First-principles data

Q: What does PET-OMat-S (machine-learned potential) give for a neutral Mg-on-Y antisite defect in Mg₂YSnN (magnesium yttrium tin nitride) (P4/mmm) (30-atom simulation cell, with respect to the elemental phases)?
A: The formation energy is 1.8 eV.

Q: What does GGA-PBEsol give for the (100) facet of Ag₂Cu₅ intermetallic (I4/mmm) (5.5 Å thick film)?
A: The density of states within about 0.2 eV of the Fermi level is 0.338 states/eV per atom.

Task: estimate the r²SCAN result for P substituting for Se in HfSe (I41md) (1 in 18).
Answer: lattice constant a 3.546 Å, lattice constant c 12.28 Å, mean distance from the doped site to its 6 nearest neighbours 2.640 Å and change in volume per atom -0.321 %

Q: What does r²SCAN give for CuIrCl₆ (copper iridium chloride) (C2/m)?
A: The density of states within about 0.4 eV of the Fermi level is 0.433 states/eV per atom, the spin polarisation near the Fermi level is -56.05 % and the largest spin moment on one atom is 0.564 μB.

Q: What does GGA-PBEsol give for Heusler InPt₂Sc(110) surface (11.5 Å thick film)?
A: The work function is 4.2 eV.

Q: What does GGA-PBEsol give for the (100) facet of Ti₂IrSi₂ (titanium iridium silicide) (P4/mbm) (6.1 Å thick film)?
A: The surface energy is 2.5 J/m2.

Q: What does HISS give for ordered Sc₀.₆Ga₀.₄N(010) surface (Immm) (6.7 Å thick film)?
A: The theoretical smallest direct gap is 2.545 eV.

Task: estimate the SevenNet-l3i5 (machine-learned potential) result for neutral interstitial Ca in Ca₆Ag₁₆N (calcium silver nitride) (Im3̄m) (46-atom simulation cell, with respect to the elemental phases).
Answer: formation energy 1.9 eV

Task: estimate the r²SCAN result for a neutral Si-on-C antisite defect in CGeSi (P3̄m1) (24-atom supercell).
Answer: density of states within about 0.4 eV of the Fermi level 0.084 states/eV per atom

Q: What does WC give for a neutral In vacancy (next to 2 Sb and 4 Se) in In4SbSe3 (I4/mmm) (32-atom cell, from the pure elements) (remark: doubtful: it includes the strain energy of another functional's geometry)?
A: The formation energy is 0.8 eV.

Q: What does r²SCAN give for a neutral In vacancy (site 1 of 4) in In4S3Se3 (Cm) (30-atom cell, from the pure elements)?
A: The formation energy is 4.0 eV.

Task: estimate the GGA-PBEsol result for Cu replacing Mg in MgRh₃B (magnesium rhodium boride) (C2) (1 of 6 replaced).
Answer: density of states within about 0.4 eV of the Fermi level 0.660 states/eV per atom

As measured, undoped SrCu2SiS4 (trigonal) has a band gap of 3.4 eV.
Q: What does HSE give for Sb substituting for Si in SrCu2SiS4 (I-42m) (1 in 4)?
A: The theoretical widest gap near the Fermi level is 1.371 eV and the theoretical gap between filled and empty levels is 0.000 eV.

Task: estimate the r²SCAN result for the (100) facet of YNbSn intermetallic (P4/nmm) (4.2 Å thick film).
Answer: mean distance to the nearest neighbour 2.897 Å, distance between the film's outermost nuclei 2.245 Å and shortest distance between two atoms 2.744 Å

Task: estimate the DFT-LDA result for As replacing Sn in rock-salt tin selenide (1 of 16 replaced) (remark: doubtful: it includes the strain energy of another functional's geometry).
Answer: substitution energy 1.5 eV

Q: What does optPBE-vdW give for the (110) facet of MgY₂Sc intermetallic (P4/mmm) (9.9 Å thick film)?
A: The surface energy is 1.0 J/m2.

Task: estimate the WC result for the (100) facet of SrNiGe₂ (strontium nickel germanide) (Cmmm) (4.1 Å thick film) (remark: doubtful: the cells may differ in a second way, such as a distortion that only some of them made, so their differences needn't come from the stated change).
Answer: work function 2.9 eV

Q: What does HSE give for Li₄BaBi₂ intermetallic (R3̄m)?
A: The theoretical band gap is 0.9 eV.

Q: What does GGA-PBEsol give for La₃ZnN (lanthanum zinc nitride) (R3̄c)?
A: The formation energy is -0.7 eV/atom.

Task: estimate the r²SCAN result for ordered Ba₀.₂Ca₀.₈Se (C2/m).
Answer: formation energy -2.3 eV/atom

In experiments on Bi2Se3 (tetradymite, R-3m), the band gap is 0.27 eV (298 K).
Task: estimate the HSEsol result for bismuth selenide (R3̄c).
Answer: theoretical band gap 1.2 eV

Q: What does r²SCAN give for GaFeN₂ (gallium iron nitride) (P4̄m2) (remark: doubtful: the cell and its end members may not have kept one structure)?
A: The energy of mixing from GaN and FeN in the F-43m structure is 321.0 meV/atom.

Task: estimate the r2SCAN+D3(BJ) result for Br replacing At in AtBiS (P2₁/m) (1 of 8 replaced).
Answer: lattice constant a 7.013 Å, lattice constant b 4.180 Å, lattice constant c 7.376 Å, mean distance from the doped site to its 3 nearest neighbours 3.121 Å and change in volume per atom -1.599 %

Task: estimate the r²SCAN result for the (100) facet of Mg₃Ru intermetallic (I4/mmm) (8.2 Å thick film).
Answer: density of states within about 0.2 eV of the Fermi level 0.661 states/eV per atom